[r2SCAN on r2SCAN+rVV10 geometries] Ru(0001)-(2×2) with 0.25 ML of O in hcp sites, intact adsorbed 2,2,6,6-tetramethyl-3,5-heptanedione (enol), surface coverage 0.57 nm⁻²: electron work function (EWF) with adsorbate = 4.11 eV
[r2SCAN on r2SCAN+rVV10 geometries] bare TiN(100) surface, adsorbed product of the step SiH3(NiPr2) → SiH3* + NiPr2*, surface coverage 0.86 nm⁻² (remark: the product may have lower forms): electron work function (EWF) with adsorbate = 3.22 eV
[r2SCAN on r2SCAN+rVV10 geometries] bare θ-TaN(0001), ending in Ta, reacted RuO4 (split into Ru (on Ta) and 4 × O (on Ta)), surface coverage 1.12 nm⁻² (remark: the surface is metastable, as it has a lower form; other products may be lower): electron work function (EWF) with adsorbate = 4.63 eV